Within r2SCAN+rVV10, initially bare 4H-SiC(11-20), after adsorbing 18.6 H per nm² (1.07 nm² cell) (remark: a rebuilt layer, which a real surface needn't reach) is found to have an initial-state mean Bader charge of the surface carbon atoms that go on to bond 1 added H of -2.78 e, an average Bader charge on surface C atoms with 1 added H, after surface modification of -2.21 e, an average backbond length to Si before the modification for surface C bound to 1 of the added H (intact backbonds only) of 1.808 Å and a mean C–Si back-bond length after modification, intact back bonds of surface C bonded to 1 added H of 1.866 Å.
Within HSE06 hybrid DFT, Fe on B's site in BN [F-43m] (charge -1, spin 2, about D2d symmetry, nucleus: Fe with 4 N at 1.84 Å, part of the defect and with the most spin) (remark: transition-metal guests' couplings missed their lab check; the orbital term is left out, and may be large) is found to have a ⁵⁷Fe hyperfine coupling constant A1 (principal values A1, A2, A3 in order of increasing magnitude) of 0.41 MHz, a ⁵⁷Fe hyperfine coupling constant A2 (principal values A1, A2, A3 in order of magnitude) of -16.5 MHz, a ⁵⁷Fe HFC tensor eigenvalue of greatest magnitude of -16.5 MHz and a core-polarization contribution to the ⁵⁷Fe isotropic hyperfine coupling constant of -25.7 MHz.
An O atom (bonded to 2 Ga and 2 Zn; 3.74 Å from the defect) at interstitial H (charge -1; as H on metal; nearest metals Zn at 1.7 Å, Ga at 1.7 Å, Zn at 2.8 Å, Ga at 3.1 Å and Ga at 3.1 Å) in amorphous gallium zinc oxide with an atomic Ga:Zn ratio of 5:1 was studied in LAK on r2SCAN geometries (remark: such values missed their lab check; a learned potential made the glass; usually not the lowest form at this charge), where its C_Q (e²qQ/h) of ¹⁷O equals -2.92 MHz.
Within HSE06 hybrid DFT, F on O's site in monoclinic ZrO2 [P21/c] (on the O site with 3 Zr neighbours at a mean 2.09 Å, net spin 0 μB at charge +1 and 1 μB at charge 0) is found to have a (+/0) donor level above the valence band of 5.11 eV and a (+/0) donor level below the conduction band of 0.18 eV.
Within r2SCAN meta-GGA, an In atom (bonded to 6 O; 3.75 Å from the defect) at interstitial H (charge +1; as a hydroxyl; nearest metals In at 2.6 Å, In at 2.7 Å, In at 2.8 Å, In at 2.9 Å and Ga at 3.1 Å) in In-Ga-Zn oxide (amorphous, 4:2:3 metal atomic ratio) (remark: such values missed their lab check, which had only other elements; a learned potential made the glass) is found to have a nuclear quadrupole interaction constant C_Q(¹¹⁵In) of 221 MHz and an EFG asymmetry parameter η of 0.30.
One impact of a neutral 50 eV Ar atom on (100)-oriented Si slab with a 2×1 reconstruction and every dimer atom singly terminated by F (incident at 75° from the normal, on a line that passes 1.24 Å from F 1.5 Å above the top and 0.74 Å from F 1.5 Å above the top, slab at 0 K, depths below the host's highest atom, negative above it) was studied in r2SCAN molecular dynamics (remark: one trajectory, not a mean), where its distance from the projectile to the nearest atom at 26 fs equals 2.45 Å, its distance from the projectile to the nearest atom at 30.2 fs equals 1.96 Å, its distance from the projectile to the nearest atom at 35.5 fs equals 1.67 Å, its distance from the projectile to the nearest atom at 43.7 fs equals 2.14 Å, its distance from the projectile to the nearest atom at 61.8 fs equals 2.04 Å and its distance from the projectile to the nearest atom at 80.1 fs equals 3.13 Å.
V_Ge near the pseudomorphic Ge/Si(001) interface (8.0 Å into the Ge from interface 1, at a site bonded to 4 Ge) was studied in r2SCAN meta-GGA (remark: one site in one model; one charge is only metastable; the same calculation in HSE06 missed its lab check), where its defect level (0/-1) above EV of germanium equals -0.12 eV.
A complex of a W dopant on a Hf site and interstitial H in monoclinic HfO2 [P21/c] (net spin 2 μB at charge -1 and 1 μB at charge -2, in a metastable form at charge -1) was studied in r2SCAN meta-GGA (remark: such values missed their lab check), where its Franck–Condon energy EFC in final charge state -1, from the ground-state geometry of initial charge state -2 equals 1.55 eV, its Huang–Rhys factor S for relaxation in charge state -1 from the geometry of charge state -2 equals 65, its effective vibrational energy ħΩ of the charge -1 state along the -1/-2 configuration coordinate equals 21 meV and its effective vibrational energy ħΩ of the charge -2 state along the -1/-2 configuration coordinate equals 21 meV.
Within r2SCAN+rVV10, the band of the antisymmetric deformation of CH3 bonded to two Mo and Pt (the lower in wavenumber of 2 such; one mode per cell) at the reacting site after the step Pt(MeCp)Me3 → Pt(MeCp)Me2* + Me* on clean Mo(110) surface (1.1 nm² cell) (remark: such values missed their lab check in r2SCAN+rVV10; other bonds also changed, which the equation doesn't show; the product may have lower forms) is found to have a harmonic frequency of 1362 cm⁻¹ and a harmonic frequency ω of the deuterated analog (D for H) of 986 cm⁻¹.
the aqueous cleavage of the Si-Ge bond of Si(OH)3-Ge(SiH3)3 (a cluster model of SiGe) by HF (3 further explicit waters, etchant at 1 mol/L, associative path) was studied in ωB97M-V/C-PCM//B3LYP-D4 (remark: this method missed its lab check), where its Gibbs free energy change from the separated reactants to the product complex at 25 °C equals -80.1 kJ/mol.
Hf solute in cubic OsAl [Pm-3m] (rich limits set by the pure elements or spontaneous vacancies, ignoring other compounds) was studied in PBEsol on r2SCAN geometries (remark: the same calculation in r2SCAN missed its lab check; this route is in doubt), where its activation energy for Os-vacancy-mediated diffusion at equilibrium under Os-rich conditions, referenced to the most stable site equals 5.53 eV and its activation energy for Os-vacancy-mediated diffusion at equilibrium under Al-rich conditions, referenced to the most stable site equals 3.64 eV.
Within optB88-vdW on rev-vdW-DF2 geometries, an ordered monolayer of the phosphonic acid C18H39O3P (R-PO(OH)2 → RPO3* + H2, R = octadecyl) on bare Pt(111) surface (3.75 molecules per nm², 1 per cell) (remark: this kind of calculation missed its lab check; such changes were mostly too negative; noisy by about 0.05 eV) is found to have a work function change upon coating of -1.37 eV.
Within PBEsol on r2SCAN geometries, a recoiling Se atom in WSe2 (2H polytype, bonded to 3 W, 150-atom cell at 0 K, at r2SCAN+rVV10's lattice, kicked along [-1 0.04 0.96 0.42], 4° from pointing at a bonded neighbour, on a line that passes 0.2 Å from the W atom 2.5 Å ahead, one trajectory after a recoil of 35.7 eV) (remark: not checked against measurements) is found to have a trajectory's peak potential energy above that of the defect-free crystal of 25.12 eV.
the aqueous cleavage of the Si-O bond of Si(CH=CH2)(CH3)2-OSiH3 (a cluster model of a silylated oxide or low-k film) by HF (3 further explicit waters, etchant at 1 mol/L, associative path) was studied in r2SCAN-D4/SMD//B3LYP-D4 (remark: this method missed its lab check), where its G_rel of the reactant complex (RC) at 25 °C, with the infinitely separated reactants set to zero equals 22.9 kJ/mol, its first transition-state Gibbs energy referenced to infinitely separated reactants (silicon–fluorine bond formation and 2 hydrogen transfers, 25 °C) equals 93.6 kJ/mol, its relative Gibbs energy of the intermediate adduct (25 °C, separated reactants taken as zero) equals 91.4 kJ/mol and its Gibbs free energy change from the separated reactants to the product complex at 25 °C equals 16.2 kJ/mol.
Ti-site co-substituted α-PbO2-type TiO2 (1 Y + 1 V, 16-f.u. cell) (lowest arrangement found, stress-free) was studied in HSE06 on r2SCAN+rVV10 geometries (remark: the same calculation in r2SCAN+rVV10 missed its lab check; the rutile cell can't hold a distortion that may lower it; these methods wrongly put other TiO2 phases below rutile; the α-PbO2-type cell's phonons weren't tested), where its energy with the rutile phase taken as zero equals -23.9 meV per formula unit.
an added Ni atom in a-Ga2O3 (charge +3, Fermi level at mid-gap, mean over cells' lowest sites) was studied in PBEsol on r2SCAN geometries (remark: not checked against measurements; a learned potential made the glass), where its formation energy in the Ni-rich limit (bulk Ni reference) equals 0.36 eV and its insertion energy relative to an isolated Ni atom equals -5.10 eV.
HCHO* → CH2* + O* on Si/Ti-terminated Ti5Si3(0001) was studied in harmonic transition-state theory on optB88-vdW//rev-vdW-DF2 (remark: the same calculation in rev-vdW-DF2 missed its lab check on barriers; the program warned about an electronic state), where its 200 °C forward rate constant, log10(k/s⁻¹) equals 7.5, its 300 °C forward rate constant, log10(k/s⁻¹) equals 8.5, its 400 °C forward rate constant, log10(k/s⁻¹) equals 9.2 and its log10 γ at 300 °C, γ = reaction probability per gas-surface collision equals 0.0.
Al(N(CH3)2)2(acac) adsorbed on Al-terminated Ni2Al3(10-11) (acac: acetylacetonate) was studied in rev-vdW-DF2 (remark: this method missed its lab check on binding energies), where its harmonic Gibbs free energy of adsorption at 10 Pa and 200 °C equals -1.81 eV, its harmonic Gibbs free energy of adsorption at 10 Pa and 300 °C equals -1.45 eV and its harmonic Gibbs free energy of adsorption at 10 Pa and 400 °C equals -1.09 eV.
A complex of a Li dopant on a Ga site and interstitial Li in wurtzite GaN [P63mc] (in its lowest form at each charge) was studied in HSEsol (remark: not checked against measurements), where its lowest eigenvalue of the elastic dipole tensor in charge state -1, with the Fermi level at the VBM (positive for lattice expansion) equals 3.6 eV, its intermediate principal component of the defect elastic dipole in charge state -1, Fermi energy at the valence-band maximum, positive for a defect that expands the host equals 4.2 eV and its P1 in the -1 charge state for EF = Ev (elastic dipole principal values ordered P1 ≥ P2 ≥ P3, positive for dilatation of the crystal) equals 6.7 eV.
The reaction O-AlMe2* + H2O → O-AlMe(OH)* + CH4 (co-reactant's ligand exchange; following O-H* + AlMe3 → O-AlMe2* + CH4; the grafted Al is bonded to one O and one OH of the surface) on hydroxylated hexagonal La2O3(0001), with 10.0 OH per nm² (1.20 nm² cell) was studied in transition-state theory on RPBE//r2SCAN+rVV10 (remark: r2SCAN+rVV10 missed its lab check on barriers; a higher saddle may lie on the way; the barrier may be largely the molecule's release from another site), where its log10 k (s⁻¹) for barrier crossing from the adsorbed state, 400 °C equals 4.6.
Within r2SCAN meta-GGA, Ga on Zn's site next to a vacancy of Zn in InGaZnO4 [P2/m] (with its cations ordered, net spin 1 μB at charge 0 and 0 μB at charge -1) (remark: one charge is never the lowest (negative U); from an extrapolated curve; such barriers missed their lab check, and real ones can be far lower) is found to have an activation barrier for capture of an electron at charge 0, Marcus model of 1.08 eV, a classical hole-capture energy barrier from the crossing of the configuration-coordinate curves, initial charge -1 of 0.04 eV and a Marcus barrier height for hole trapping at the defect with charge -1 of 0.04 eV.
Within r2SCAN meta-GGA, a free-standing [110] NW (diameter 0.81 nm) of cubic Mo3Al [Pm-3n] (24 atoms per repeat, as Al6Mo18, 300 K, current along the wire, by projection on atomic spheres) (remark: magnetic here, unlike the bulk, perhaps spuriously; functionals differ widely on its moments; its moments gain little, and may vanish with more k-points; very sensitive to the Fermi level) is found to have a relative contribution of under-coordinated atoms to the ballistic conductance of 90.0 %.
the reaction CH3CHCH2* → CH3CCH2* + H* on Al/Cu-terminated η2-CuAl(001) (axes b < c < a) was studied in optB88-vdW//rev-vdW-DF2 (remark: the same calculation in rev-vdW-DF2 missed its lab check), where its transition-state energy relative to the adsorbed reactant equals 1.21 eV and its energy of the activated complex relative to the reactant in the gas phase equals -0.18 eV.
the reaction SiH3CH3* → CH3* + SiH3* on Si-terminated NbSi2(10-12) precovered with 9.1 Cl per nm² (1.53 nm² cell) was studied in harmonic transition-state theory on rev-vdW-DF2 (remark: this method missed its lab check on clean surfaces' barriers; the layer has a lower arrangement that the search missed; the surface itself rearranges; the layer rearranges into a lower form than its reference; the search may have missed a lower arrangement of the layer; may include a further rebuilding of the surface; only an estimate, as no saddle converged), where its log10(sr) at 300 °C, with sr the reactive sticking coefficient without blocking by the layer equals -14.6.